LAK on r2SCAN geometries run on amorphous mixed oxide of indium, gallium and zinc in the atomic proportions 10:1:1, O atom (bonded to 4 In; 3.81 Å from the defect) at two interstitial H from a split H2 (charge 0; as one H on metal and a hydroxyl; the metals nearest to either H are In at 1.9 Å, In at 2.0 Å, In at 2.5 Å, In at 2.6 Å and In at 2.7 Å) (remark: such values missed their lab check; a learned potential made the glass) finished: ¹⁷O C_Q = 3.12 MHz
HSE06//r2SCAN+rVV10 run on Br-terminated Si(100)-(2×1), one Br per dimer atom, after substituting F for 5.1 Br per nm², removal of one surface atom as SiF4(g), 1.18 nm² cell (remark: not checked against measurements; an upper bound) finished: E_rem, lowest value among the sites found, any ligands sourced from the surface = 4.44 eV
G0W0@ωB97X-D3(BJ)//ωB97X-D3(BJ) run on gaseous PtI2, name: platinum diiodide (remark: not checked against measurements) finished: ionization energy of occupied level 13, counted from the highest, degenerate levels grouped = 21.0 eV, ionization energy of occupied level 14, counted from the highest, degenerate levels grouped = 21.5 eV, ionization energy of occupied level 15, counted from the highest, degenerate levels grouped = 22.0 eV
detailed balance with unit sticking on rev-vdW-DF2 run on CH₂NH adsorbed on Al/Cu-terminated η2-CuAl(001) (axes b < c < a) (remark: this method missed its lab check on binding energies) finished: log10(k_d/s⁻¹) for desorption at 200 °C = -4.7, log10(k_d/s⁻¹) for desorption at 300 °C = -0.8, log10(k_d/s⁻¹) for desorption at 400 °C = 2.0